LiCrW2O8 [C2/c], temp. 300 K / r²SCAN+U / cubic anharmonic force as a percentage of the harmonic force at classical thermal displacements 14 / four-phonon scattering as a percentage of all scattering of heat-carrying phonons 7 / wave-like tunneling share of κL in percent 8
FeIn2Se4 [I-42m], temp. 600 K / r²SCAN+rVV10 / cubic anharmonic force as a percentage of the harmonic force at classical thermal displacements 29 / four-phonon scattering as a percentage of all scattering of heat-carrying phonons 23 / wave-like tunneling share of κL in percent 5
BaCaPb [Pnma], temp. 300 K / DFT-r2SCAN / cubic anharmonic force as a percentage of the harmonic force at classical thermal displacements 20 / four-phonon scattering as a percentage of all scattering of heat-carrying phonons 25 / wave-like tunneling share of κL in percent 4
HoMoO4Cl [C2/m], temp. 300 K / DFT-r2SCAN / cubic anharmonic force as a percentage of the harmonic force at classical thermal displacements 14 / four-phonon scattering as a percentage of all scattering of heat-carrying phonons 20 / wave-like tunneling share of κL in percent 18
LaBO3 [Pnma], at 600 K / DFT-r2SCAN / cubic anharmonic force as a percentage of the harmonic force at classical thermal displacements 19 / four-phonon scattering as a percentage of all scattering of heat-carrying phonons 13 / wave-like tunneling share of κL in percent 19
SiTe [Cmc21], temp. 300 K / r²SCAN+rVV10 / cubic anharmonic force as a percentage of the harmonic force at classical thermal displacements 17 / four-phonon scattering as a percentage of all scattering of heat-carrying phonons 10 / wave-like tunneling share of κL in percent 0.00
BaP3 [C2/m], temp. 600 K / DFT-r2SCAN / cubic anharmonic force as a percentage of the harmonic force at classical thermal displacements 26 / four-phonon scattering as a percentage of all scattering of heat-carrying phonons 14 / wave-like tunneling share of κL in percent 8
BaCaGa4O8 [Imm2], temp. 300 K / DFT-r2SCAN / cubic anharmonic force as a percentage of the harmonic force at classical thermal displacements 18 / four-phonon scattering as a percentage of all scattering of heat-carrying phonons 12 / wave-like tunneling share of κL in percent 13
FePt3O8 [P63mc], at 300 K / DFT-r2SCAN / cubic anharmonic force as a percentage of the harmonic force at classical thermal displacements 12 / four-phonon scattering as a percentage of all scattering of heat-carrying phonons 2 / wave-like tunneling share of κL in percent 2
Y2NiRhO6 [P21/c], temp. 600 K / r²SCAN+U / cubic anharmonic force as a percentage of the harmonic force at classical thermal displacements 22 / four-phonon scattering as a percentage of all scattering of heat-carrying phonons 16 / wave-like tunneling share of κL in percent 20
LaTeF [P63/mmc], at 300 K / DFT-r2SCAN / cubic anharmonic force as a percentage of the harmonic force at classical thermal displacements 16 / four-phonon scattering as a percentage of all scattering of heat-carrying phonons 14 / wave-like tunneling share of κL in percent 2
Sr3AlP3 [Pnma], at 300 K / r²SCAN+rVV10 / cubic anharmonic force as a percentage of the harmonic force at classical thermal displacements 18 / four-phonon scattering as a percentage of all scattering of heat-carrying phonons 4 / wave-like tunneling share of κL in percent 7
SrTiIrO6 [P312], temp. 600 K / DFT-r2SCAN / cubic anharmonic force as a percentage of the harmonic force at classical thermal displacements 23 / four-phonon scattering as a percentage of all scattering of heat-carrying phonons 18 / wave-like tunneling share of κL in percent 24
Ca3ZnMnO6 [R-3c], at 600 K / r²SCAN+U / cubic anharmonic force as a percentage of the harmonic force at classical thermal displacements 19 / four-phonon scattering as a percentage of all scattering of heat-carrying phonons 17 / wave-like tunneling share of κL in percent 41
InGeF7 [P21], temp. 300 K / DFT-r2SCAN / cubic anharmonic force as a percentage of the harmonic force at classical thermal displacements 16 / four-phonon scattering as a percentage of all scattering of heat-carrying phonons 12 / wave-like tunneling share of κL in percent 23
MgSnTeO6 [P-31c], temp. 600 K / DFT-r2SCAN / cubic anharmonic force as a percentage of the harmonic force at classical thermal displacements 18 / four-phonon scattering as a percentage of all scattering of heat-carrying phonons 4 / wave-like tunneling share of κL in percent 6